We ran AM05 on Pb substituting for In in La3RhIn3Si2 (P31m) (1 in 9) and found that its average DOS within approximately ±0.4 eV of the Fermi level is 0.488 states/eV per atom.
We ran HSE on Co5Ni (P-62m) (remark: doubtful: it includes the strain energy of another functional's geometry) and found that its enthalpy of formation is 0.04 eV per atom.
When a nanosheet of Zr3VTe8 (R-3m) (2-layer) is calculated with PBEsol+DMFT, the largest persistent d-electron local moment in the paramagnet is 1.985 Bohr magnetons, the largest instantaneous d-electron local moment is 2.520 Bohr magnetons and the m*/m_band is 2.777.
When neutral v_Cu in Pt5Cu (P4/mmm) (supercell size: 24 atoms) is calculated with r²SCAN, the average DOS within approximately ±0.4 eV of the Fermi level is 1.342 states/eV per atom.
When InGaS2Se (Cm) is calculated with r²SCAN, the cell parameter a is 13.09 angstrom, the length of lattice vector b is 3.826 angstrom and the unit-cell parameter c is 5.561 angstrom.
When the (110) surface of NbRu3Ge2 (P4/mmm) (6.3 Å film) is calculated with r²SCAN, the surface energy γ is 1.61 J m⁻².
When W_Bi in La8Bi3Te4Se (R-3m) (1/6 substitution) is calculated with r²SCAN, the substitution energy is 4.94 eV.
We ran r2SCAN+SOC on neutral v_Mo (site 2 of 2) in ZnMoO4 (C2/m) (24-atom simulation cell, with respect to the elemental phases) and found that its E_form is 11.25 eV.